Computed values

- In2AlP2Sb (Imm2, no. 44), -3% biaxial strain parallel to (001): PBE0 calculated minimum direct energy gap 1.760 eV
- NaLiTaVO6 (R3), -2.4% biaxial strain in the (11-20) plane: PBE calculated minimum direct energy gap 2.112 eV